crystal, symmetry, case, functional, work function [eV]
NiAs-type nickel(II) telluride (112̄0), P6₃/mmc, 4.0-Å-thick slab, PBE, 4.12